{"formula": "Ti8C5", "sg": "R-3m", "case": "C-site Cl (Cl(C)) (site 2 of 3), 20% Cl substitution", "xc": "HSE06 hybrid DFT", "electronic DOS in a window of about ±0.4 eV centered on the Fermi energy [states/eV per atom]": 0.371}
{"formula": "Pt8Te", "sg": "I4/mmm", "xc": "r²SCAN+SOC", "electronic DOS in a window of about ±0.4 eV centered on the Fermi energy [states/eV per atom]": 0.906}
{"formula": "Sr8AsP5", "sg": "I-4", "xc": "rev-vdW-DF2", "electronic DOS in a window of about ±0.4 eV centered on the Fermi energy [states/eV per atom]": 0.879}
{"formula": "La2Ni4Sb2CN", "sg": "C2/m", "xc": "r²SCAN+rVV10", "electronic DOS in a window of about ±0.4 eV centered on the Fermi energy [states/eV per atom]": 0.672, "mixing energy relative to LaNi2SbN and LaNi2SbC in the Cmcm structure [meV per atom]": 1.661}
{"formula": "ZrPdIn5", "sg": "P4/mmm", "xc": "HSE06 hybrid DFT", "electronic DOS in a window of about ±0.4 eV centered on the Fermi energy [states/eV per atom]": 0.389}
{"formula": "IrBi2O6", "sg": "Pc", "case": "Sn substituting for Bi (site 2 of 2), 25% Sn", "xc": "r2SCAN meta-GGA", "electronic DOS in a window of about ±0.4 eV centered on the Fermi energy [states/eV per atom]": 0.402}
{"formula": "Pd3Au8", "sg": "C2/m", "case": "neutral Au interstitial, 33-atom cell", "xc": "r2SCAN meta-GGA", "electronic DOS in a window of about ±0.4 eV centered on the Fermi energy [states/eV per atom]": 0.308}
{"formula": "Ba5Ca", "sg": "P4/mmm", "case": "neutral native Ca interstitial (Ca(i)), 24-site supercell", "xc": "HSE06 hybrid DFT", "electronic DOS in a window of about ±0.4 eV centered on the Fermi energy [states/eV per atom]": 1.211}
{"formula": "MoVSe4", "sg": "Pmma", "xc": "r²SCAN+D3(BJ)", "electronic DOS in a window of about ±0.4 eV centered on the Fermi energy [states/eV per atom]": 0.558, "modulus of rigidity (Hill average) [GPa]": 29.99, "Young's modulus (Voigt–Reuss–Hill average) [GPa]": 74.59, "isotropic Poisson ratio (VRH)": 0.243}
{"formula": "Zr2CrTi3", "sg": "P63/mmc", "xc": "HISS", "electronic DOS in a window of about ±0.4 eV centered on the Fermi energy [states/eV per atom]": 0.782}
{"formula": "Ru6Ge2Si", "sg": "P-62m", "xc": "HSE06 hybrid DFT", "electronic DOS in a window of about ±0.4 eV centered on the Fermi energy [states/eV per atom]": 0.881}
{"formula": "Ta3Nb3PdPt", "sg": "R3", "xc": "optB88-vdW", "electronic DOS in a window of about ±0.4 eV centered on the Fermi energy [states/eV per atom]": 1.040}
{"formula": "SrPdRuGe2", "sg": "I-4m2", "case": "neutral Ru vacancy, 25-atom cell", "xc": "SCAN", "electronic DOS in a window of about ±0.4 eV centered on the Fermi energy [states/eV per atom]": 0.377}
{"formula": "Co3Pt4Ni", "sg": "I4/mmm", "case": "neutral Co vacancy (V(Co)) (next to 4 Ni and 8 Pt), 32-site supercell", "xc": "SOGGA", "electronic DOS in a window of about ±0.4 eV centered on the Fermi energy [states/eV per atom]": 1.242, "spin polarization near EF [%]": -49.74, "total magnetization of the cell [μ_B]": 30.61, "max. atomic spin moment ms [μ_B]": 1.985}
{"formula": "Fe3Ge2", "sg": "C2/m", "xc": "r²SCAN+rVV10", "electronic DOS in a window of about ±0.4 eV centered on the Fermi energy [states/eV per atom]": 0.487, "spin polarization near EF [%]": -12.14, "max. atomic spin moment ms [μ_B]": 2.441}
{"formula": "HfCo3Al2", "sg": "P-3m1", "case": "neutral antisite Hf on the Al sublattice (Hf(Al)) (next to 3 Al, 8 Co and 3 Hf), 36-site supercell", "xc": "BEEF-vdW", "electronic DOS in a window of about ±0.4 eV centered on the Fermi energy [states/eV per atom]": 0.498, "spin polarization near EF [%]": 35.46, "total magnetization of the cell [μ_B]": 6.981, "max. atomic spin moment ms [μ_B]": 0.589}
{"formula": "CaCuBi2", "sg": "P4/nmm", "case": "Bi-site Sb (Sb(Bi)) (8-fold site), 1-in-16 replacement", "xc": "HSE06 hybrid DFT", "remark": "doubtful", "electronic DOS in a window of about ±0.4 eV centered on the Fermi energy [states/eV per atom]": 0.379}
{"formula": "CaLa2InO", "sg": "P4/mmm", "case": "neutral O vacancy (V(O)), 30-site supercell", "xc": "HSE06 hybrid DFT", "electronic DOS in a window of about ±0.4 eV centered on the Fermi energy [states/eV per atom]": 0.426}
{"formula": "NbPt3", "sg": "P21/m", "case": "Pt-site Al (Al(Pt)) (site 3 of 4), 1-in-24 replacement", "xc": "r2SCAN meta-GGA", "electronic DOS in a window of about ±0.4 eV centered on the Fermi energy [states/eV per atom]": 0.475}
{"formula": "La2Ni3Zn5", "sg": "P-4m2", "case": "neutral Ni vacancy (4-fold site), 30-atom cell", "xc": "r2SCAN meta-GGA", "electronic DOS in a window of about ±0.4 eV centered on the Fermi energy [states/eV per atom]": 0.578}
{"formula": "In3Se4", "sg": "P-43m", "xc": "r2SCAN meta-GGA", "electronic DOS in a window of about ±0.4 eV centered on the Fermi energy [states/eV per atom]": 0.342}
{"formula": "Ti5Si3", "sg": "I4/mcm", "case": "neutral Ti vacancy (14-fold site), 32-atom cell", "xc": "GGA-PBEsol", "electronic DOS in a window of about ±0.4 eV centered on the Fermi energy [states/eV per atom]": 0.993}
{"formula": "BaPtGe3", "sg": "I4mm", "case": "Ge-site Ga (Ga(Ge)) (5-fold site), 1-in-15 replacement", "xc": "mBEEF", "electronic DOS in a window of about ±0.4 eV centered on the Fermi energy [states/eV per atom]": 0.342}
{"formula": "B20 NiSi", "case": "Si-site Au (Au(Si)), 1-in-16 replacement", "xc": "r2SCAN meta-GGA", "electronic DOS in a window of about ±0.4 eV centered on the Fermi energy [states/eV per atom]": 0.301}